Computed values

With r²SCAN+rVV10, we obtain for BaZnSn2F8 [P-1] (remark: without LO-TO splitting) a highest zone-center phonon frequency of 439 cm⁻¹. Calculations on Er2O2Se [P-3m1] with DFT (r2SCAN) (remark: without LO-TO splitting) yield a highest zone-center phonon frequency of 484 cm⁻¹.